Calculations on Ni₃TeO₆ [#146] (T = 300 K) with r2SCAN+U yield an a-axis lattice thermal conductivity of a single 100 nm grain of 7.3 W/(m·K), a b-axis lattice thermal conductivity of a single 100 nm grain of 7.3 W/(m·K) and a phonon thermal conductivity in the c direction inside one 100 nm grain of 7.0 W/(m·K). With r2SCAN, we obtain for ScSi₄B₁₈C [#12] (T = 600 K) an a-axis lattice thermal conductivity of a single 100 nm grain of 5.2 W/(m·K), a b-axis lattice thermal conductivity of a single 100 nm grain of 4.1 W/(m·K) and a phonon thermal conductivity in the c direction inside one 100 nm grain of 5.1 W/(m·K).